Computed values

- ordered LaPtI$_{0.5}$Br$_{0.5}$ in C2/m, #12: r²SCAN+D3(BJ) (remark: doubtful) m$_h$* (harmonic average over directions) 0.904 m₀
- Ba$_2$ReH$_7$ (barium rhenium hydride) in Cm, #8: r2SCAN meta-GGA m$_h$* (harmonic average over directions) 3.125 m₀
- CsK$_2$InCl$_4$ (cesium potassium indium chloride) in P2/m, #10: DFT (PBEsol) (remark: doubtful) m$_h$* (harmonic average over directions) 2.523 m₀
- ordered CdS$_{0.4}$Se$_{0.4}$Te$_{0.2}$ in Imm2, #44: AK13 (remark: doubtful) m$_h$* (harmonic average over directions) 0.557 m₀
- ordered AlSBr$_{0.5}$I$_{0.5}$ in Pmm2, #25: rVV10 (remark: doubtful) m$_h$* (harmonic average over directions) 0.500 m₀
- In$_2$MnZnF$_6$ (indium manganese zinc fluoride) in Fm-3m, #225: DFT (PBEsol) (remark: doubtful) m$_h$* (harmonic average over directions) 2.003 m₀
- ordered Cd$_{0.2}$Zn$_{0.8}$S$_{0.2}$Se$_{0.8}$ in R3m, #160: r2SCAN meta-GGA m$_h$* (harmonic average over directions) 0.410 m₀
- ordered Mg$_{0.25}$Cd$_{0.75}$S$_{0.5}$Se$_{0.5}$ in R3m, #160: r2SCAN meta-GGA m$_h$* (harmonic average over directions) 0.565 m₀
- LiBaBi intermetallic in P-6m2, #187: rev-vdW-DF2 m$_h$* (harmonic average over directions) 0.081 m₀, modulus of rigidity (Hill average) 19.22 GPa, E$_{Hill}$ 46.65 GPa, second-order elastic constant C$_{11}$ 59.12 GPa, second-order elastic constant C$_{12}$ 14.99 GPa
- NaBaLaBr$_6$ (sodium barium lanthanum bromide) in P3, #143: DFT (PBEsol) (remark: doubtful) m$_h$* (harmonic average over directions) 0.810 m₀
- SrZnC$_2$O$_6$ in R-3, #148: BLYP m$_h$* (harmonic average over directions) 2.886 m₀, modulus of rigidity (Hill average) 25.05 GPa, E$_{Hill}$ 67.71 GPa, second-order elastic constant C$_{11}$ 141.3 GPa, second-order elastic constant C$_{12}$ 75.29 GPa
- ordered CsNa$_{0.5}$Li$_{0.5}$MnTe$_2$ in C222, #21: DFT (PBEsol) (remark: not the ground state) m$_h$* (harmonic average over directions) 0.445 m₀, modulus of rigidity (Hill average) 11.57 GPa, E$_{Hill}$ 29.05 GPa, highest Gamma-point phonon wavenumber of the calculated cell 342.5 cm⁻¹, highest spin moment of any atom 4.402 μB, mixing energy relative to CsLiMnTe$_2$ and CsNaMnTe$_2$ in the I-4m2 structure -3.677 meV atom⁻¹
- KAlS2 in I-42d: rev-vdW-DF2 (remark: doubtful) m$_h$* (harmonic average over directions) 0.987 m₀
- ordered GaP$_{0.4}$As$_{0.4}$Sb$_{0.2}$ in Imm2, #44: DFT (PBEsol) m$_h$* (harmonic average over directions) 0.252 m₀, modulus of rigidity (Hill average) 43.56 GPa, E$_{Hill}$ 108.2 GPa, Hill-averaged Poisson ratio 0.242, empirical Vickers hardness estimate 6.578 GPa
- CsCdSb in P63/mmc: r2SCAN meta-GGA m$_h$* (harmonic average over directions) 0.067 m₀
- MgMoO$_4$ (magnesium molybdenum oxide) in Cmcm, #63: DFT (PBEsol) m$_h$* (harmonic average over directions) 1.372 m₀, modulus of rigidity (Hill average) 40.29 GPa, E$_{Hill}$ 98.84 GPa, Hill-averaged Poisson ratio 0.227, speed of sound (longitudinal, polycrystalline) 5.418 km/s